[PET-OMat-S+D3(BJ) (machine-learned potential)] Ba2AgAuBi2 (space group P-6m2), Mg_Au, site fraction 1/4: substitution energy = 0.32 eV
[DFT-r2SCAN] α-germanium nitride, In_Ge (site 2 of 2), site fraction 1/12 (remark: doubtful: it includes the strain energy of another functional's geometry): substitution energy = 2.97 eV
[MACE-MPA-0 (machine-learned potential)] Ti2MnCo (space group Fm-3m), W substituting for Ti, 1 in 16: substitution energy = 0.71 eV
[DFT (LDA)] GaBAs2 (space group R3m), Cd_Ga, site fraction 1/7 (remark: doubtful: it includes the strain energy of another functional's geometry): substitution energy = 1.23 eV
[LAK] NbReSi (space group P31m), As_Si (6-fold site), site fraction 1/9 (remark: doubtful: it includes the strain energy of another functional's geometry): substitution energy = 1.02 eV
[DFT-PBEsol] Si2CGe (space group R3m), B_C (site 2 of 2), site fraction 1/8: substitution energy = -0.91 eV
[PBE+D3(BJ)] MoZrS4 (space group P-6m2), As substituting for S (next to 3 Mo), 1 in 16: substitution energy = 1.52 eV
[DFT-PBEsol] PbF2 (lead fluoride) (space group R-3m), O_F, -3% (111) epitaxial strain, dopant fraction 1/16 (remark: doubtful): substitution energy = 3.40 eV
[DFT-PBEsol] In2GaAlSb4 (space group P3m1), Mg_In (site 1 of 2), 1 in every 8, with -2.4% equibiaxial strain parallel to (0001) in the ordered crystal's frame: substitution energy = -0.28 eV
[DFT-PBE] PdAu (space group R-3m), Hg_Au, site fraction 1/16 (remark: doubtful: it includes the strain energy of another functional's geometry): substitution energy = -1.23 eV
[DFT-PBEsol] tetragonal nickel chromite, Cu_Ni, site fraction 1/4: substitution energy = -0.23 eV
[PET-MAD-S 1.6 (machine-learned potential)] Ag3SbSe3 (space group R3c), Cd_Sb, site fraction 1/4: substitution energy = -0.20 eV
[DFT (LDA)] WTaSeTe3 (space group P3m1), vanadium on the tungsten site, site fraction 1/4 (remark: doubtful: it includes the strain energy of another functional's geometry): substitution energy = -0.77 eV
[SevenNet-l3i5 (machine-learned potential)] GeSiO4 (space group Cmmm), N_O (next to 2 Ge and 1 Si), site fraction 1/16: substitution energy = 4.75 eV
[TPSS] HfTi2C3 (space group P-3m1), Na_Hf, site fraction 1/4 (remark: doubtful: it includes the strain energy of another functional's geometry): substitution energy = 7.27 eV
[RPBE] Be4NiSi (space group F-43m), Zn_Be, site fraction 1/16 (remark: doubtful: it includes the strain energy of another functional's geometry): substitution energy = 1.16 eV
[DFT-PBE] WMoSTe3 (space group P3m1), Bi_Mo, site fraction 1/4 (remark: doubtful: it includes the strain energy of another functional's geometry): substitution energy = 3.46 eV
[PBE+D3(BJ)] InS (indium monosulfide) (space group P63/mmc), Zn_In, site fraction 1/16: substitution energy = 0.68 eV
[MACE-MPA-0 (machine-learned potential)] Mg3ZnO4 (space group Pm-3m), Cu_Zn, site fraction 1/4: substitution energy = 1.87 eV
[MACE-MPA-0 (machine-learned potential)] CuPt-ordered Ga2AsSb (space group R3m), Si_As, site fraction 1/7: substitution energy = 0.82 eV
[WC] delafossite copper aluminum oxide (space group R-3m), Si_Al, site fraction 1/7 (remark: doubtful: it includes the strain energy of another functional's geometry): substitution energy = 2.75 eV
[DFT-PBEsol] rock-salt ScS (space group Fm-3m), P substituting for S, 1 in 16: substitution energy = 0.52 eV
[MACE-MPA-0+D3(BJ) (machine-learned potential)] In2GaSe3 (space group P1), Sn_Ga (site 2 of 2), site fraction 1/6: substitution energy = 0.43 eV
[MS2] Ge3Si7 (space group Cm), Ga substituting for Si (site 2 of 7), 1 in 21 (remark: doubtful: it includes the strain energy of another functional's geometry): substitution energy = 0.63 eV